amorphous multicomponent oxide with In, Ga and Zn cations in a mole ratio of 1:1:2, In atom (neighbours O at 2.03, 2.09, 2.13 and 2.19 Å; nearest metal In at 3.05 Å; 2.3 Å from the defect) at an O vacancy (charge +1; the missing O was bonded to 2 In and 2 Zn; nearest metals Zn at 2.0 Å, In at 2.1 Å, In at 2.3 Å, Zn at 2.4 Å and In at 3.2 Å) / HSE06 on r2SCAN geometries (remark: a learned potential made the glass; this form is never the stable one in HSE06) / atomic s spin population ρ$_{s}$ in the PAW sphere 0.017 electrons / atomic p spin population (PAW sphere) 0.008 electrons / d-projected spin population within the atomic PAW sphere 0.004 electrons
gas-phase dissociative electron attachment e⁻ + nPrSH → CH3CH2CHSH⁻ + H, parent molecule: 1-propanethiol / CCSD(T)//ωB97X-D3(BJ) (remark: not checked against measurements) / E$_{th}$ (thermochemical, 0 K) 3.37 eV
SiO$_{2}$(101) surface in the α-cristobalite phase with a silanol number of 4.9 OH/nm² (single silanols), etch step (*O)3Si(CH3) + H(g) → (*O)3Si(CH2•) + H2(g) (H• taking H), 1.63 nm² cell / transition-state theory on RPBE//r2SCAN+rVV10 (remark: r2SCAN+rVV10 missed its lab check on barriers; semilocal DFT tends to lower or remove radicals' barriers) / log10(r/s⁻¹) for barrier crossing per vacant site from the gas at 1 Torr and 25 °C 1.2 / log10(r/s⁻¹) for barrier crossing per vacant site from the gas at 1 Torr and 250 °C 2.9 / log10(r/s⁻¹) for barrier crossing per vacant site from the gas at 1 Torr and 600 °C 4.0
Ru(0001)-(2×2) with 0.25 ML of O in hcp sites, C atom (in C2H5; bonded to 3 H and C) of reacted GaEt3 (split into C4H10Ga (on Ru) and C2H5 (on Ru)), coverage 0.99 per nm² / r2SCAN ΔSCF on r2SCAN+rVV10 geometries (remark: not checked against measurements; other products may be lower) / C 1s BE shift referenced to C with 3 H and one C as bonded neighbours in triethylgallium vapour, after addition of the adsorbate-free substrate's work function -1.38 eV / initial-state part of the C 1s shift (relative to C bonded to 3 H and C in gaseous GaEt3, after adding the adsorbate-free surface's work function) 0.81 eV / final-state (screening) part of the C 1s shift (relative to C bonded to 3 H and C in gaseous GaEt3, after adding the adsorbate-free surface's work function) -2.19 eV
Cl-atom loss on electron ionization of gaseous CF$_{2}$ClCF$_{2}$Cl (products: CF$_{2}$ClCF$_{2}$⁺ + Cl + 2 e⁻), parent molecule: 1,2-dichlorotetrafluoroethane / r2SCAN-D4//ωB97X-D3(BJ) / E$_{th}$ (thermochemical, 0 K) 12.38 eV
bare Co(0001), surface Co atom (bonded to H and 9 Co; level with the adsorbate-free surface's top heavy atom; one of 4 alike) beside reacted H2S (split into S (on Co) and 2 × H (on Co)), coverage 1.19 per nm² / r2SCAN+rVV10 (remark: other products may be lower) / bond length d(Co-H) 1.74 angstrom / minimum bond distance r$_{min}$(Co–Co) 2.40 angstrom / longest Co–Co bond length 2.48 angstrom
amorphous InGaZnO4, O atom (bonded to 1 In, 1 Ga and 1 Zn at 1.87 to 2.10 Å), defect-free, quenched sample 2 / r2SCAN with semicore states (remark: such values missed their lab check; a learned potential made the glass) / C_Q (e²qQ/h) of ¹⁷O 3.47 MHz
NbSi$_{2}$ thermal ALD with alternating NbI$_{5}$ and Si$_{3}$H$_{8}$ pulses, NbI$_{5}$ first, on Si-terminated NbSi$_{2}$(10$\bar{1}$2), doses: 10 Pa for 2 s then 100 Pa for 10 s, with 5 s purges / a mean-field microkinetic model on optB88-vdW//rev-vdW-DF2 (worse than guessing on published processes) (remark: this model missed its lab check; saturation is unsure, as dense layers rebuild the surface; self-limited growth; the cycles swing, perhaps falsely, and their mean is taken) / net areal density of Nb atoms added per cycle at 100 °C 0.21 atoms/nm² / net areal density of Si atoms added per cycle at 100 °C 0.43 atoms/nm²
α-In$_{2}$Se$_{3}$/α-In$_{2}$Se$_{3}$ bilayer (top layer fourfold side down, bottom layer fourfold side up) undergoing interlayer translation from AcBbA BcCaB to AcBbA CaAbC, under a vertical pressure of 1 GPa, sites lettered from the bottom, anions in capitals / r2SCAN+rVV10 (remark: not checked against measurements; a layer's own planes slip at some shifts, so it may keep its form only by symmetry) / a (fixed at the monolayer value) 4.028 angstrom / Δ(V$_{vac}$,top − V$_{vac}$,bottom) 5.3 mV / switchable vertical polarization in 2D (half the absolute difference in areal dipole density between the two states) 0.024 pC/m / interlayer shear strength 490 MPa
unmodified WO$_{3}$(001) in the monoclinic phase, ordered monolayer of the phosphonic acid C8H19O3P (R-PO(OH)2 → RPO3H* + H*, R = octyl, H* on a surface anion), 1.84 molecules per nm², 1 per cell / rev-vdW-DF2 (remark: protons moved, so the layer isn't quite the equation's product) / number of gauche torsions along the tails, N$_{g}$ 0 per cell / average number of bonds formed with the substrate 1 per molecule / distance from the adsorbed molecule's O to the surface W it is bonded to 2.13 angstrom
gaseous ZnPh2, name: diphenylzinc / binary-encounter-Bethe (BEB) theory on Hartree-Fock orbitals with an ωB97M-V threshold (remark: not checked against measurements) / maximum total electron-impact ionization cross section 27.9 Å² / incident electron energy at maximum ionization cross section 74 eV
zinc at a Σ5 coincidence-site-lattice symmetric tilt boundary in fcc Rh, (210) plane and [001] tilt axis, substituting for Rh, 3.1 solute atoms per nm² / r2SCAN meta-GGA / shortest Zn–Rh interatomic distance 2.38 angstrom / Bader charge on the zinc solute 0.45 e / grain boundary expansion relative to the clean boundary, measured along the boundary normal -0.05 angstrom
gas-phase reaction VCl3(NEt2) → VCl3 + NEt2 / a collision-limit estimate on ωB97M-V//PBE0-D3(BJ) (remark: not checked against measurements; unsure, as CCSD(T) disagrees) / upper-limit estimate of log10(k$_{∞}$ / s⁻¹) at T = 200 °C -7.5 / upper-limit estimate of log10(k$_{∞}$ / s⁻¹) at T = 300 °C -2.8 / upper-limit estimate of log10(k$_{∞}$ / s⁻¹) at T = 400 °C 0.5
freestanding (110)-oriented Hf$_{0.5}$Zr$_{0.5}$O$_{2}$ thin film 8 cation layers thick, cut from the ferroelectric orthorhombic Pca2_1 phase, polar axis c, Hf and Zr in alternate planes, with 2 × (O replaced by 2 F) on each face per 37 Å² cell / r2SCAN+rVV10 (remark: the same calculation in HSE06 missed its lab check; the k-mesh can miss a band edge) / ionisation energy I from bulk E$_{v}$ (mean of top and bottom faces) 9.65 eV
gallium(III) nitride, diffusion of gallium-site hafnium via gallium vacancies, path: the lowest for long-range travel within one plane, charge -2 / r2SCAN meta-GGA (remark: a rival form or path lies close; not checked against measurements) / lowest principal value of the elastic dipole difference, saddle point minus orientation-averaged ground state (positive = expansive) -11.6 eV / intermediate principal component of the activation elastic dipole, saddle point minus orientation-averaged ground state (positive if it expands the crystal) 3.3 eV / largest principal value of the saddle-point elastic dipole tensor relative to the orientationally averaged ground-state dipole tensor (positive for lattice expansion) 11.1 eV
O vacancy in monoclinic ZrO$_{2}$(010) stack with TiN(001) electrodes and 5.5 extra O per nm², 4.6 Å from the electrode's outer plane at interface 1, in the monoclinic ZrO2, at a site bonded to 3 Zr, 9.2×10¹³ per cm² / LAK (remark: one site in one model; includes a wider rearrangement of the stack; not checked against measurements) / E$_{form}$ (E$_{F}$ = electrode Fermi level, μ referenced to molecular O$_{2}$) 4.96 eV / energy of O uptake by the electrode from this site onto an interior N site, the N relocating towards or into the interface (negative when downhill) 4.27 eV / oxygen scavenging energy of this site, with the O filling an existing N vacancy of the electrode (negative = favorable) 0.24 eV / energy to move O from this site to the nearer interface (negative if favorable) 3.10 eV
gaseous MgO, name: magnesium monoxide / binary-encounter-Bethe (BEB) theory on Hartree-Fock orbitals with an ωB97M-V threshold (remark: not checked against measurements; spin-contaminated) / total EI cross section (8 eV) 0.103 Å² / total EI cross section (10 eV) 0.598 Å² / total EI cross section (12 eV) 1.03 Å² / total EI cross section (15 eV) 1.76 Å² / total EI cross section (20 eV) 2.76 Å² / total EI cross section (30 eV) 3.79 Å²
acetic acid adsorbed on β-Si3N4(0001) with 6.0 NH2 and 6.0 NH per nm², coverage 0.67 per nm², intact / r2SCAN+rVV10 / minimum H-bond length, adsorbate O-H···N (H···acceptor distance) 1.57 angstrom / maximum change in O–H bond length upon adsorption 0.079 angstrom / maximum change in C–O bond length upon adsorption -0.035 angstrom / maximum change in C–H bond length upon adsorption 0.009 angstrom
HfO$_{2}$ with an amorphous structure, reaction Hf-O + HBr → Hf-Br + H-O of one molecule with one Hf-O bond, at one 2.08 Å bond picked for a low product, with the attacked Hf bonded to 6 O, and the leaving O to 3 Hf at angles of 111° and 139° to the bond / PBE0-D3(BJ) on r2SCAN+rVV10 geometries (remark: the same calculation in r2SCAN+rVV10 missed its lab check on reaction energies; a learned potential made the glass; other bonds change too; the search is unsure in glasses with a metal; the molecule falls apart with no barrier) / energy of reaction from the separated gas molecule and glass, negative when energetically favored -0.51 eV
C in place of one Ta atom 2.2 Å below the Ta(110) surface, C relaxes off the site / RPBE on rescaled rev-vdW-DF2 geometries (remark: the same calculation in rev-vdW-DF2 missed its lab check on pure metals; metastable, as a structure with a displaced host atom lies over 1 eV lower) / substitutional defect formation energy (μ_C from gaseous CH$_{4}$ minus 2 H$_{2}$, μ_Ta from bulk solid Ta) 3.00 eV / segregation energy E$_{seg}$ with respect to the same type of site at a depth of 4.6 Å (negative if this site is favoured) -0.19 eV
process e⁻ + NbF$_{5}$(NH$_{3}$) → NbF$_{5}$⁻ + NH$_{3}$ (DEA, gas phase) / r2SCAN-D4//ωB97X-D3(BJ) (remark: not checked against measurements) / E$_{th}$ (thermochemical, 0 K) -0.37 eV
Mo(110) with 3.6 F per nm² on its terrace, etch step *MoO2F + *F → MoO2F2(g) (the Mo is an adatom, and takes F from the terrace), 1.12 nm² cell / r2SCAN+rVV10 / r(Mo-F) at the TS, bond formed 2.68 angstrom / Mo–F separation at the saddle point (shortest of 3 bonds broken in the reaction) 2.00 angstrom / Mo–F separation at the saddle point (longest of 3 bonds broken in the reaction) 3.25 angstrom / lower-bound estimate of the imaginary harmonic frequency at the transition state 185 cm^-1
SbOCl⁻ formation by gas-phase elimination of atomic O from SbO$_{2}$Cl⁻ / ωB97M-V//ωB97X-D3(BJ) (remark: not checked against measurements; unsure, as CCSD(T) disagrees) / D(0 K) 3.58 eV
Cu2O(100) with 5.6 bridging OH per nm² (a model of copper's native oxide), reaction C6H6N* + H* → aniline at a full inhibitor layer of aniline (bound by aniline + OH* → C6H6N* + H2O; 4.2 per nm²), 1.43 nm² cell / transition-state theory on rev-vdW-DF2//r2SCAN+rVV10 (remark: r2SCAN+rVV10 missed its lab check on layers' densities and losses; a higher saddle may lie on the way; the loss may only thin the layer) / log10 of the net rate per site in s⁻¹ at 150 °C, for this reaction in the absence of competing ones -14.9 / log10 of the net rate per site in s⁻¹ at 250 °C, for this reaction in the absence of competing ones -8.5 / log10 of the net rate per site in s⁻¹ at 350 °C, for this reaction in the absence of competing ones -4.2 / log10 of the net rate per site in s⁻¹ at 450 °C, for this reaction in the absence of competing ones -1.1